When HfZr$_5$N$_6$ (C2/m) is calculated with r2SCAN, the volumetric mass density is 8.30 g/cm3, the energy relative to the most stable decomposition products is 27 meV/atom, the cohesion energy is 7.23 eV/atom and the electronic density of states at the Fermi level N(E$_F$) is 0.31 per eV per atom.
When the (111) PbCuAsO$_4$ surface (P$\bar{1}$) is calculated with r²SCAN+U, the E$_{surf}$ is 0.3 J m-2.
We ran r2SCAN on TiTaN$_2$ (P4/mmm) and found that its shear modulus G is 179 GPa and its Young modulus is 454 GPa.
We ran the Bethe-Salpeter equation for an X-ray absorption spectrum (on r²SCAN's bands) on Li$_2$SiO$_3$ (Cmc2$_1$) (remark: at one of O's 2 sites) and found that its BSE absorption cross-section at the first O K-edge peak is 2.76 Mb.